First-principles data

HfO2 [Pca21], Al on Hf's site next to Sc on Hf's site
functional: DFT (r2SCAN)
remark: the host may rearrange around Al_Hf–Sc_Hf(0)
complex binding energy (Al_Hf⁰ + Sc_Hf⁰ -> (Al_Hf–Sc_Hf)⁰, energy cost of separating the pair): 0.85 eV